Simulation summary

Compound & Symmetry & Functional & Result \\
\hline
orthorhombic CrLa2BaN4 & Cmcm & r2SCAN meta-GGA & first-neighbor distance r(Cr–N) 1.79 Å; first-neighbor distance r(La–N) 2.50 Å; first-neighbor distance r(Ba–N) 2.99 Å \\
monoclinic MoHS & P2_1/m & r²SCAN+rVV10 & first-neighbor distance r(Mo–H) 1.90 Å; first-neighbor distance r(Mo–S) 2.36 Å \\